Simulation summary

r²SCAN run on La3Pt2Si4 (C2/m), (001) surface, 8.3 Å film finished: surface energy = 1.18 J/m2
HSE12 run on Zn₂HgTe₃ (100) (I-4m2, #119), 6.6-Å-thick slab finished: E_vac − E_VBM = 5.66 eV
SCAN+rVV10 run on MgHf2Zr (P4mm), (110) surface, 8.8 Å film finished: near-Fermi-level density of states (DOS, window half-width ≈ 0.2 eV) = 0.983 states/eV per atom
HSE run on AlIn₃P₂Sb₂ (Cmm2, #35), neutral Pᵢ defect, 32 atoms/cell finished: largest atomic shift in the host crystal = 1.077 Å
r²SCAN run on AlRhIrCd (F-43m, #216) (remark: doubtful) finished: near-Fermi-level density of states (DOS, window half-width ≈ 0.4 eV) = 0.339 states/eV per atom
r²SCAN run on Pd₂Te₃ (R-3m, #166), neutral Pdᵢ defect, 35 atoms/cell finished: largest atomic shift in the host crystal = 0.232 Å
GGA-PBEsol run on Nb2AlC MAX phase (P63/mmc), Pt substituting for Nb, 1 in 16 finished: near-Fermi-level density of states (DOS, window half-width ≈ 0.4 eV) = 0.388 states/eV per atom
DFT-LDA run on Pt₂Sc₃, (10-10)-oriented film, around 12 angstroms thick, outermost platinum swapped out for silver finished: near-Fermi-level density of states (DOS, window half-width ≈ 0.2 eV) = 0.991 states/eV per atom
HSE run on wolframite TaInO₄ (P2/c, #13), Sc_In defect, 1 out of 4 finished: ΔE_sub = -5.32 eV
HSE run on Mo₃NbTi₄C₄ (R3m, #160), neutral Nb_Ti defect (site 2 of 2), 24-site supercell, all Δμ = 0 relative to the elemental phases (remark: doubtful: it includes the strain energy of another functional's geometry) finished: formation enthalpy = 0.32 eV
optPBE-vdW run on GaIn₅Se₃S₃ (Cm, #8) finished: conduction-band effective mass = 0.14 m_e
GGA-PBEsol run on MgHg2ZnS4 (R3m) (remark: without LO-TO splitting) finished: ω_max(Γ) = 363 1/cm
HSE12s run on Hg₂Mg₂Te₃Se (Pm, #6) (remark: doubtful: it includes the strain energy of another functional's geometry) finished: MgHgTe₂–MgHgSe₂ mixing energy (Pmn21 endmembers as reference) = -8.841 meV atom⁻¹
MACE-MPA-0 (machine-learned potential) run on BiCu₆SbTe₈ (Amm2, #38) finished: incompressibility = 42 GPa
LDA+U run on Fe₃NbLi₄O₁₂ (P2, #3), neutral V_Fe defect (site 3 of 3), 40 atoms/cell (remark: not the ground state) finished: total spin moment m_s of the cell = 10 μB, highest spin moment of any atom = 2.827 μB
BEEF-vdW run on Al₂Ag₂PtPdY₆Mg₆ (P-6, #174) finished: average volume per atom = 23.2 Å³ per atom
r²SCAN run on Ag₃SiTe₄ (I-42m, #121), Se_Te defect, 1 out of 16 finished: ΔE_sub = -0.30 eV
TASK run on Au2ZnAt4 (I-42m) finished: harmonic mean of the directional hole effective masses = 0.267 m_e
HSE run on Cs2TeCl4Br2 (I4/mmm), neutral Cs vacancy, 36-atom cell (remark: doubtful: the cell, or its vacuum, may be too small for this result) finished: computed largest spacing between adjacent energy levels near the Fermi level = 2.727 eV
PET-OMAD-S (machine-learned potential) run on Hg₈Be₂Se₆Te₃S (C2, #5) finished: average volume per atom = 27.4 Å³ per atom
r²SCAN run on Al₅Ti (C2/m, #12) finished: formation enthalpy = -0.16 eV per atom
optB86b-vdW run on NbAu₃Te₄ (P-43m, #215) finished: computed largest spacing between adjacent energy levels near the Fermi level = 1.010 eV, computed E_gap (HOMO-LUMO) = 1.010 eV
MACE-MPA-0 (machine-learned potential) run on Nb₂Cs₅S₄Cl₉ (Immm, #71), Ti_Nb defect, 1 out of 4 finished: ΔE_sub = -0.31 eV
HSE run on SrYF5 (C2/c), Cd substituting for Y, 1 in 4 finished: a-axis lattice constant = 4.259 Å, cell parameter along the b axis = 15.94 Å, length of lattice vector c = 5.779 Å, mean dopant–neighbour distance over the 8 closest atoms = 2.385 Å, relative variation of the volume per atom = 1.514 %
GGA-PBEsol run on Re₈W₄TiTa (Amm2, #38) finished: near-Fermi-level density of states (DOS, window half-width ≈ 0.4 eV) = 0.776 states/eV per atom, TiW₂Re₄–TaW₂Re₄ mixing energy (I4mm endmembers as reference) = -3.436 meV atom⁻¹
MACE-MPA-0+D3(BJ) (machine-learned potential) run on HfSeHBr (R3m, #160) finished: average volume per atom = 18.8 Å³ per atom
DFT-LDA run on FeC₆N₆H₈O₂ (C2/m, #12) finished: highest spin moment of any atom = 3.466 μB
GGA-PBEsol run on anti-CdI2-type Ta₂C, Cr_Ta defect, 1 out of 18 finished: near-Fermi-level density of states (DOS, window half-width ≈ 0.4 eV) = 0.345 states/eV per atom
WC run on Zn₄NiMg₅ (110) (P4/mmm, #123), 4.5-Å-thick slab (remark: doubtful: the cells may differ in a second way, such as a distortion that only some of them made, so their differences needn't come from the stated change) finished: E_vac − E_F = 3.17 eV
HSE run on CuPd₂V, (110)-oriented film, around 8 angstroms thick, outermost copper swapped out for gold finished: E_vac − E_F = 4.73 eV
PET-OMat-S (machine-learned potential) run on Au₃Pd₁₂Sb (P4/mmm, #123), neutral Hᵢ defect, 32-site supercell, all Δμ = 0 relative to the elemental phases finished: formation enthalpy = -0.28 eV
vdW-DF2 run on SnPb₂Mg₂S₅ (11-20) (R3m, #160), 5.9-Å-thick slab (remark: doubtful: it includes the strain energy of another functional's geometry) finished: surface energy = 0.53 J/m2